DFT results

GaAl2N2Sb in P3m1
functional: LDA
remark: without LO-TO splitting
highest zone-center phonon: 711 cm⁻¹

Zn2NCl in P3m1
functional: PBE+D3(BJ)
remark: doubtful: the k-mesh, or the interpolation on it, may be too coarse; without LO-TO splitting
highest zone-center phonon: 585 cm⁻¹